NH2N* dissociation to NHN* + H* at the (0001) surface of ruthenium; r2SCAN+rVV10//rev-vdW-DF2 (remark: the same calculation in rev-vdW-DF2 missed its lab check); intrinsic activation energy of the surface step, from the adsorbed reactant: 1.13 eV
the reaction HCOOH* → HCO* + OH* on Mo(110) precovered with 7.1 F per nm², 1.12 nm² cell; r2SCAN+rVV10//rev-vdW-DF2 (remark: the same calculation in rev-vdW-DF2 missed its lab check on clean surfaces' barriers; the layer rearranges into a higher form than its reference, and a lower one may exist; the barrier may be too high, as the path starts above the reactants' lowest state); intrinsic activation energy of the surface step, from the adsorbed reactant: 0.61 eV; reverse Ea relative to isolated adsorbed products: 1.80 eV
CHNC(a) → CH(a) + CN(a) on the rhodium (111) surface; r2SCAN+rVV10//rev-vdW-DF2 (remark: the same calculation in rev-vdW-DF2 missed its lab check; the slab's lower magnetic state isn't used); intrinsic activation energy of the surface step, from the adsorbed reactant: 0.58 eV